Relaxed structures from a DFT study of N on As's site at the As core of the perfect 60° dislocation in GaAs (F-43m)

They can include metastable forms and reference structures, such as a clean host or a free molecule. Learned potentials proposed many of the starting structures, and made any amorphous part.

The defect in the dipole's cell (As287Ga288N), relaxed in r2SCAN:
576
Lattice="18.9511 -19.7375 -0.8986 22.6495 19.7375 0.508 0 0 16.0337" pbc="T T T"
As 24.819 -0.429 -0.226
As 23 -3.708 0.013
Ga 11.84 -3.232 0.009
Ga 18.25 -2.889 -0.043
Ga 25.309 -2.868 0.016
Ga 23.174 -6.172 0.141
As 15.998 -3.778 0.056
As 20.649 -16.858 0.209
Ga 23.029 -16.025 0.206
As 23.19 -13.558 0.237
As 25.606 -10.275 0.233
Ga 20.925 -9.452 0.223
As 20.867 -6.992 0.162
As 27.956 -6.919 0.208
Ga 16.249 -6.204 0.228
As 30.334 -3.432 0.191
Ga 16.124 -16.024 0.267
As 16.273 -13.567 0.323
Ga 25.554 -12.767 0.254
Ga 18.58 -12.736 0.264
As 18.621 -10.281 0.265
Ga 14.042 -9.415 0.345
Ga 27.952 -9.439 0.273
As 13.964 -6.973 0.317
Ga 30.299 -5.99 0.274
As 11.205 -0.898 0.295
As 11.785 -10.278 0.508
Ga 32.88 -2.735 0.495
Ga 9.468 -6.387 0.602
As 7.16 -7.056 0.72
As 9.591 -4.018 0.67
As 40.438 -0.431 0.662
As 33.507 -0.313 0.737
Ga 35.92 0.45 0.693
As 36.463 2.874 0.836
Ga 5.186 -2.853 0.878
Ga 1.213 0.443 1.045
Ga 32.137 3.977 1.006
Ga 34.445 7.053 0.955
As 5.734 -0.434 1.067
Ga 8.164 0.327 1.062
As 8.823 2.745 1.141
As 29.902 3.113 1.143
As 32.133 6.366 1.058
Ga 27.562 7.076 1.239
Ga 29.818 10.278 1.158
Ga 11.351 3.462 1.284
As 11.312 6.007 1.257
Ga 13.651 6.921 1.331
As 13.657 9.444 1.277
As 27.525 9.495 1.254
Ga 25.338 13.591 1.34
Ga 25.439 3.743 1.413
As 18.402 6.15 1.411
As 25.312 6.188 1.353
Ga 20.708 6.981 1.405
As 20.669 9.444 1.378
Ga 16.002 10.271 1.35
Ga 22.974 10.283 1.352
As 23.032 12.74 1.38
As 16.066 12.761 1.355
Ga 18.428 13.559 1.397
As 25.518 16.043 1.421
As 16.246 2.831 1.471
As 23.204 2.859 1.506
Ga 18.548 3.683 1.497
As 18.631 16.024 1.458
Ga 21.009 16.868 1.465
As 14.437 -0.553 1.557
Ga 16.661 0.381 1.678
Ga 23.61 0.419 1.734
As 21.352 -0.441 1.752
As 28.271 -0.354 1.775
As 19.462 -3.716 1.995
Ga 21.751 -2.885 1.972
As 26.594 -3.655 2.064
Ga 14.921 -2.946 2.083
Ga 28.942 -2.769 2.123
Ga 30.269 0.907 2.07
Ga 19.541 -16.02 2.222
Ga 22.04 -12.734 2.242
As 22.091 -10.268 2.23
Ga 24.422 -9.454 2.227
As 17.41 -7.014 2.226
As 24.384 -6.977 2.162
Ga 19.684 -6.167 2.153
Ga 26.711 -6.136 2.188
As 17.202 -16.873 2.257
As 19.71 -13.561 2.261
Ga 15.171 -12.695 2.331
As 15.178 -10.251 2.344
As 29.118 -10.316 2.298
Ga 17.476 -9.457 2.272
As 31.477 -6.884 2.31
As 12.732 -3.864 2.252
Ga 12.883 -6.262 2.394
Ga 10.638 -9.517 2.538
Ga 33.856 -6.119 2.455
As 34.02 -3.634 2.507
As 10.621 -7.123 2.582
Ga 36.461 -2.858 2.571
Ga 6.089 -6.2 2.748
Ga 8.558 -3.101 2.728
As 36.979 -0.427 2.686
Ga 39.363 0.428 2.677
As 6.233 -3.769 2.825
Ga 32.574 0.736 2.784
Ga 35.464 3.798 2.859
As 35.539 6.221 2.938
As 2.288 -0.412 3.044
As 33.172 3.092 2.978
As 9.09 -0.725 3.079
Ga 4.67 0.438 3.072
As 5.209 2.866 3.108
Ga 7.656 3.618 3.143
Ga 30.995 7.117 3.087
As 30.965 9.517 3.143
Ga 28.758 3.903 3.166
As 7.76 6.111 3.166
As 28.717 6.31 3.226
Ga 10.138 6.892 3.242
As 12.67 2.709 3.319
As 24.118 9.46 3.347
Ga 12.488 10.321 3.261
Ga 26.401 10.311 3.275
As 26.439 12.748 3.324
Ga 13.166 0.24 3.445
As 26.593 2.914 3.423
Ga 14.988 3.64 3.432
As 14.879 6.126 3.36
As 21.882 6.162 3.414
Ga 17.206 6.969 3.402
Ga 24.161 7.01 3.361
As 17.181 9.447 3.364
Ga 19.511 10.267 3.382
As 19.577 12.733 3.399
Ga 21.907 13.569 3.395
Ga 24.449 16.892 3.441
As 19.761 2.859 3.526
Ga 22.035 3.705 3.495
As 22.11 16.028 3.461
As 17.893 -0.444 3.726
Ga 20.151 0.412 3.718
Ga 27.036 0.497 3.726
As 24.814 -0.432 3.782
As 22.987 -3.708 4.011
Ga 18.321 -2.88 4.003
Ga 25.299 -2.871 4.018
Ga 23.17 -6.171 4.148
As 16.088 -3.756 4.103
As 20.649 -16.856 4.219
Ga 23.03 -16.026 4.218
As 23.19 -13.559 4.247
As 25.605 -10.276 4.243
Ga 20.921 -9.449 4.228
As 20.863 -6.988 4.166
As 27.954 -6.919 4.217
Ga 16.262 -6.195 4.232
As 30.331 -3.433 4.199
Ga 16.121 -16.017 4.27
As 16.267 -13.559 4.323
Ga 25.555 -12.769 4.266
Ga 18.577 -12.736 4.272
As 18.617 -10.282 4.272
Ga 27.951 -9.439 4.284
Ga 30.298 -5.99 4.283
Ga 11.662 -3.029 4.345
Ga 14.065 -9.471 4.388
As 14.006 -7.051 4.391
As 11.164 -0.655 4.393
As 11.785 -10.289 4.516
Ga 32.878 -2.735 4.504
Ga 9.484 -6.375 4.614
As 7.17 -7.05 4.727
As 9.493 -3.992 4.73
As 40.44 -0.427 4.674
As 33.506 -0.313 4.745
Ga 35.919 0.451 4.701
As 36.462 2.876 4.843
Ga 5.223 -2.86 4.863
Ga 32.136 3.97 5.016
Ga 34.443 7.045 4.967
As 5.734 -0.441 5.076
Ga 8.158 0.319 5.066
Ga 1.216 0.444 5.057
As 8.831 2.738 5.149
As 32.13 6.358 5.067
As 29.9 3.107 5.152
Ga 27.561 7.075 5.248
Ga 29.815 10.281 5.169
Ga 11.36 3.451 5.284
As 11.316 6.003 5.265
Ga 13.651 6.925 5.341
As 13.658 9.448 5.287
As 27.524 9.495 5.264
Ga 25.345 13.592 5.345
Ga 25.441 3.743 5.422
As 18.405 6.156 5.42
As 25.312 6.189 5.362
Ga 20.711 6.986 5.414
As 20.673 9.448 5.386
Ga 16.004 10.275 5.36
Ga 22.978 10.286 5.359
As 23.038 12.743 5.388
As 16.068 12.764 5.365
Ga 18.43 13.562 5.407
As 25.544 16.042 5.418
As 16.252 2.838 5.479
As 23.205 2.861 5.516
Ga 18.553 3.69 5.505
As 18.634 16.027 5.469
Ga 21.014 16.871 5.479
As 14.455 -0.541 5.569
Ga 16.68 0.39 5.688
Ga 23.611 0.422 5.744
As 21.356 -0.44 5.763
As 28.267 -0.356 5.785
As 19.505 -3.715 6.033
Ga 21.78 -2.882 5.996
As 26.585 -3.656 6.071
Ga 14.928 -2.93 6.091
Ga 28.936 -2.771 6.13
Ga 30.266 0.902 6.08
Ga 19.538 -16.017 6.23
Ga 22.037 -12.731 6.25
As 22.086 -10.265 6.237
Ga 24.418 -9.452 6.235
As 17.417 -7.013 6.235
As 24.38 -6.975 6.17
Ga 19.692 -6.169 6.167
Ga 26.708 -6.136 6.196
As 17.197 -16.864 6.266
As 19.706 -13.559 6.271
As 29.118 -10.32 6.307
Ga 17.48 -9.457 6.283
As 31.476 -6.885 6.319
Ga 15.179 -12.719 6.351
As 15.194 -10.286 6.379
Ga 12.868 -6.252 6.412
As 12.74 -3.84 6.389
Ga 10.64 -9.522 6.542
Ga 33.855 -6.12 6.464
As 34.018 -3.633 6.515
As 10.617 -7.125 6.596
Ga 36.459 -2.857 6.578
As 36.977 -0.424 6.694
Ga 39.36 0.436 6.684
Ga 6.087 -6.208 6.757
Ga 8.492 -3.096 6.788
Ga 32.572 0.732 6.794
As 6.188 -3.777 6.857
Ga 35.463 3.793 6.869
As 35.539 6.215 6.95
As 33.171 3.088 6.988
As 9.071 -0.731 7.104
As 2.295 -0.413 7.055
Ga 4.678 0.428 7.087
As 5.212 2.859 7.117
Ga 30.994 7.115 7.095
Ga 7.66 3.607 7.152
Ga 28.757 3.902 7.174
As 7.762 6.103 7.175
As 28.716 6.31 7.235
Ga 10.139 6.886 7.25
As 30.965 9.516 7.151
As 12.669 2.703 7.327
Ga 12.487 10.319 7.271
Ga 26.396 10.307 7.285
As 26.436 12.743 7.334
As 26.592 2.914 7.433
Ga 14.986 3.637 7.44
As 14.878 6.124 7.369
As 21.88 6.161 7.423
Ga 17.205 6.968 7.411
Ga 24.159 7.008 7.371
As 17.182 9.447 7.373
As 24.114 9.458 7.356
Ga 19.512 10.267 7.391
As 19.58 12.734 7.407
Ga 21.912 13.57 7.402
Ga 24.477 16.889 7.447
Ga 13.162 0.235 7.454
As 19.76 2.858 7.535
Ga 22.034 3.704 7.505
As 22.128 16.028 7.468
As 17.895 -0.446 7.739
Ga 20.153 0.411 7.728
Ga 27.035 0.497 7.737
As 24.814 -0.433 7.793
As 22.993 -3.708 8.038
Ga 18.323 -2.882 8.022
Ga 25.303 -2.871 8.036
As 16.089 -3.756 8.114
As 20.648 -16.857 8.225
Ga 23.029 -16.027 8.222
As 25.605 -10.276 8.248
Ga 20.922 -9.449 8.241
As 20.866 -6.988 8.181
As 27.954 -6.919 8.224
Ga 16.265 -6.195 8.239
Ga 23.173 -6.171 8.16
As 30.331 -3.434 8.206
Ga 16.121 -16.018 8.289
As 23.189 -13.559 8.252
Ga 25.554 -12.77 8.271
Ga 18.577 -12.734 8.283
As 18.617 -10.28 8.286
Ga 27.951 -9.44 8.29
Ga 30.297 -5.99 8.291
As 16.268 -13.56 8.35
Ga 14.065 -9.47 8.401
As 14.007 -7.049 8.398
As 11.155 -0.644 8.412
As 11.784 -10.287 8.524
Ga 11.656 -3.019 8.469
Ga 32.878 -2.735 8.512
Ga 9.484 -6.382 8.632
As 7.169 -7.053 8.738
As 40.437 -0.428 8.677
Ga 35.919 0.451 8.711
As 9.489 -4.001 8.754
As 33.506 -0.313 8.755
Ga 5.222 -2.864 8.906
As 36.462 2.876 8.855
Ga 32.136 3.971 9.024
Ga 34.443 7.046 8.975
As 5.74 -0.446 9.098
Ga 8.174 0.302 9.111
Ga 1.212 0.443 9.062
As 32.13 6.359 9.075
As 8.829 2.727 9.165
As 29.901 3.109 9.161
Ga 29.815 10.278 9.178
Ga 11.355 3.437 9.294
As 11.315 5.994 9.274
Ga 27.56 7.073 9.257
As 13.657 9.442 9.297
As 27.523 9.493 9.273
Ga 25.438 3.741 9.432
As 18.401 6.149 9.429
As 25.31 6.187 9.372
Ga 13.648 6.917 9.351
Ga 20.707 6.981 9.423
As 20.67 9.444 9.395
Ga 16.002 10.27 9.369
Ga 22.976 10.283 9.369
As 23.036 12.74 9.397
As 16.067 12.761 9.373
Ga 18.429 13.56 9.414
Ga 25.344 13.589 9.356
As 25.543 16.039 9.442
As 16.244 2.828 9.488
As 23.203 2.858 9.525
Ga 18.545 3.682 9.514
As 18.633 16.025 9.473
Ga 21.013 16.87 9.478
As 14.444 -0.562 9.581
Ga 16.665 0.379 9.694
As 21.352 -0.443 9.775
As 28.27 -0.357 9.793
Ga 23.609 0.418 9.755
Ga 21.762 -2.885 10.016
As 19.478 -3.716 10.066
As 26.594 -3.656 10.082
Ga 14.923 -2.955 10.111
Ga 28.941 -2.77 10.139
Ga 30.268 0.903 10.088
Ga 19.54 -16.019 10.238
As 22.09 -10.267 10.245
Ga 24.421 -9.453 10.242
As 17.414 -7.009 10.245
As 24.384 -6.977 10.179
Ga 19.69 -6.168 10.178
Ga 26.711 -6.137 10.205
As 17.202 -16.874 10.275
As 19.709 -13.561 10.278
Ga 22.039 -12.733 10.257
As 29.117 -10.319 10.313
Ga 17.476 -9.453 10.296
As 31.475 -6.886 10.326
Ga 15.173 -12.696 10.372
As 15.181 -10.253 10.412
Ga 12.879 -6.252 10.422
Ga 10.638 -9.516 10.549
Ga 33.855 -6.121 10.472
As 12.738 -3.848 10.501
As 34.019 -3.635 10.522
As 10.621 -7.121 10.613
Ga 36.461 -2.859 10.585
As 36.978 -0.427 10.703
Ga 39.362 0.428 10.692
Ga 6.085 -6.208 10.767
Ga 8.551 -3.12 10.838
Ga 32.574 0.735 10.803
As 6.228 -3.782 10.887
Ga 35.463 3.798 10.88
As 33.172 3.092 10.999
As 35.539 6.221 10.96
As 9.128 -0.766 11.136
As 2.284 -0.414 11.061
Ga 4.665 0.433 11.091
As 5.207 2.862 11.123
Ga 30.996 7.117 11.103
Ga 7.656 3.611 11.159
Ga 28.758 3.904 11.183
As 7.76 6.106 11.182
As 28.717 6.311 11.243
As 30.965 9.517 11.16
As 12.651 2.669 11.338
Ga 10.138 6.887 11.255
Ga 12.486 10.319 11.278
Ga 26.398 10.306 11.295
As 26.435 12.742 11.343
As 26.594 2.913 11.441
As 14.87 6.104 11.378
As 21.877 6.155 11.432
Ga 17.197 6.954 11.42
Ga 24.157 7.005 11.38
As 17.176 9.436 11.382
As 24.114 9.455 11.366
Ga 19.506 10.26 11.399
As 19.574 12.728 11.415
Ga 21.905 13.566 11.41
Ga 13.147 0.192 11.475
As 19.753 2.847 11.544
Ga 14.968 3.61 11.45
Ga 22.028 3.698 11.515
As 22.11 16.025 11.473
Ga 24.45 16.889 11.452
As 17.881 -0.457 11.746
Ga 20.142 0.401 11.739
Ga 27.038 0.498 11.745
As 24.817 -0.434 11.801
As 23 -3.71 12.042
Ga 25.308 -2.871 12.042
Ga 18.271 -2.889 12.058
As 20.648 -16.858 12.234
Ga 23.028 -16.025 12.231
Ga 20.925 -9.452 12.247
As 20.868 -6.992 12.189
As 27.955 -6.919 12.233
Ga 16.257 -6.182 12.24
Ga 23.174 -6.173 12.168
As 16.014 -3.752 12.179
As 30.333 -3.433 12.216
Ga 16.124 -16.025 12.292
As 23.189 -13.558 12.261
Ga 25.554 -12.767 12.278
Ga 18.58 -12.736 12.291
As 18.621 -10.281 12.292
As 25.606 -10.275 12.257
Ga 27.952 -9.439 12.298
Ga 30.298 -5.99 12.299
As 16.273 -13.568 12.35
Ga 14.048 -9.414 12.439
As 11.787 -10.275 12.532
As 13.982 -6.972 12.453
Ga 32.879 -2.735 12.52
As 11.206 -0.735 12.494
As 7.159 -7.056 12.749
Ga 9.47 -6.392 12.651
Ga 11.79 -3.157 12.723
As 40.436 -0.431 12.688
Ga 35.92 0.45 12.718
As 9.539 -4.016 12.824
As 33.507 -0.314 12.763
Ga 5.191 -2.859 12.893
As 36.463 2.874 12.862
Ga 32.138 3.978 13.035
Ga 34.447 7.055 12.986
As 5.733 -0.444 13.092
Ga 8.172 0.298 13.092
Ga 1.21 0.443 13.071
As 32.134 6.368 13.085
As 8.822 2.727 13.169
As 29.903 3.117 13.171
Ga 29.818 10.277 13.189
Ga 11.342 3.439 13.294
As 11.312 5.995 13.28
Ga 27.562 7.074 13.266
As 13.656 9.441 13.303
As 27.525 9.493 13.284
Ga 25.44 3.742 13.44
As 18.388 6.125 13.437
As 25.312 6.187 13.38
Ga 13.647 6.916 13.356
Ga 20.696 6.967 13.431
As 20.663 9.433 13.403
Ga 16 10.269 13.376
Ga 22.969 10.276 13.376
As 23.029 12.735 13.404
As 16.065 12.759 13.38
Ga 18.427 13.558 13.422
Ga 25.335 13.587 13.362
As 25.52 16.039 13.439
As 16.216 2.774 13.497
As 23.204 2.858 13.533
Ga 18.523 3.649 13.522
As 18.63 16.023 13.483
Ga 21.008 16.868 13.489
As 14.385 -0.631 13.618
Ga 16.63 0.307 13.708
As 21.354 -0.444 13.78
As 28.272 -0.353 13.802
Ga 23.611 0.419 13.761
Ga 21.775 -2.884 14.015
As 19.498 -3.724 14.051
As 26.596 -3.655 14.09
Ga 14.6 -3.084 14.142
Ga 28.943 -2.768 14.148
Ga 30.268 0.91 14.096
Ga 19.54 -16.02 14.247
As 24.385 -6.977 14.188
Ga 19.687 -6.177 14.184
Ga 26.712 -6.135 14.213
As 17.202 -16.874 14.283
As 19.71 -13.561 14.287
Ga 22.04 -12.733 14.266
As 22.091 -10.267 14.254
As 29.117 -10.318 14.322
Ga 24.422 -9.453 14.251
Ga 17.482 -9.45 14.3
As 17.408 -7.008 14.25
As 31.476 -6.885 14.335
N 12.784 -3.896 14.345
Ga 15.178 -12.713 14.368
As 15.195 -10.276 14.396
Ga 12.855 -5.902 14.404
Ga 33.855 -6.12 14.48
As 34.019 -3.634 14.531
Ga 10.687 -9.462 14.559
As 10.678 -7.044 14.615
Ga 36.459 -2.859 14.594
As 36.977 -0.427 14.711
Ga 39.361 0.428 14.701
Ga 6.071 -6.215 14.777
Ga 8.45 -3.123 14.827
Ga 32.573 0.735 14.81
As 6.152 -3.786 14.88
Ga 35.464 3.795 14.886
As 33.173 3.091 15.005
As 35.54 6.218 14.966
As 9.067 -0.761 15.125
As 2.288 -0.414 15.068
Ga 4.67 0.436 15.093
As 5.209 2.865 15.131
Ga 31.014 7.148 15.112
Ga 7.655 3.617 15.162
Ga 28.765 3.92 15.192
As 7.759 6.11 15.188
As 31.001 9.557 15.168
As 12.645 2.707 15.35
As 28.732 6.33 15.252
Ga 10.137 6.889 15.26
Ga 12.487 10.319 15.286
Ga 26.391 10.302 15.302
As 26.601 2.923 15.449
As 14.872 6.109 15.383
As 21.875 6.154 15.44
Ga 17.199 6.957 15.426
Ga 24.155 7.004 15.387
As 17.177 9.438 15.388
As 24.109 9.453 15.373
Ga 19.507 10.261 15.406
As 19.574 12.729 15.423
As 26.423 12.737 15.351
Ga 21.905 13.566 15.419
Ga 13.117 0.255 15.478
Ga 14.977 3.619 15.457
Ga 22.027 3.697 15.52
As 22.111 16.025 15.483
Ga 24.451 16.89 15.461
As 19.753 2.846 15.551
Ga 20.144 0.4 15.742
As 17.882 -0.454 15.754
Ga 27.04 0.504 15.752
